DFT results

Crystal  Symmetry  System  Theory  Remark  Result  expt.
SbP  C2/m  external pressure of 2 GPa  r2SCAN meta-GGA  -  a 11.48 Å; length of lattice vector b 3.164 Å; lattice parameter c 6.036 Å; theoretical density 4.846 g/cm³; mean nearest-neighbour distance 2.378 Å; shortest bond length from P to its first coordination sphere 2.193 Å  -
Ti4InN2S  P-6m2  -  HSEsol  without LO-TO splitting  highest optical phonon frequency at Γ 608 cm⁻¹  -
C18H12CuS12  P-1  -  r2SCAN+D3(BJ)  -  a 6.362 Å; length of lattice vector b 7.266 Å; lattice parameter c 12.03 Å; theoretical density 2.098 g/cm³; mean nearest-neighbour distance 1.372 Å; shortest bond length from S to its first coordination sphere 1.708 Å  -
Ni3Zn2Sn  P-3m1  strained +3.6% in shear between [11-20] and [0001]  GGA-PBEsol  -  calculated energy gap 0.00 eV  -
Ir5Ni  Cmmm  -  r2SCAN meta-GGA  -  average DOS within approximately ±0.2 eV of the Fermi level 1.241 states/eV per atom  -
Ga4AlN2As3  R3m  external pressure of 15 GPa  r2SCAN+rVV10  -  average DOS within approximately ±0.2 eV of the Fermi level 0.065 states/eV per atom  -
CoPd3  Pmmn  magnetic moments in a 90° spiral  GGA-PBEsol  -  average DOS within approximately ±0.4 eV of the Fermi level 1.562 states/eV per atom; maximum local spin moment 2.091 μB; energy relative to the state initialized with parallel spins 115.3 meV per Co atom  CoPd3 (phase not stated): ordered moment = 1.92 μB (for Co, neutron diffraction)
RbGdTe2  R-3m  -  PET-OMat-S (machine-learned potential)  -  Voigt–Reuss–Hill shear modulus 15.27 GPa; Hill-averaged Young's modulus 38.29 GPa; stiffness matrix element C11 48.50 GPa; stiffness matrix element C12 13.77 GPa; stiffness matrix element C13 16.22 GPa; stiffness matrix element C33 43.81 GPa  -
YCo2NiGa4  R-3m  -  HSE03  -  average DOS within approximately ±0.2 eV of the Fermi level 0.422 states/eV per atom  -
HfPtSe4  P1  Cm-ordered, unlike-pair fraction 33%  MACE-MPA-0+D3(BJ) (machine-learned potential)  -  relative energy E_rel (reference: C2/m ordering) 0.002 meV/atom  -
SrIn  Pm-3m  -  r2SCAN meta-GGA  -  speed of sound (longitudinal, polycrystalline) 3.353 km/s; speed of sound (shear waves, polycrystal) 1.970 km/s; Debye temperature from elastic constants 201.8 K  -
Lu2PBi  P4/nmm  -  r2SCAN meta-GGA  -  mean atomic volume 28.5 Å³ per atom  -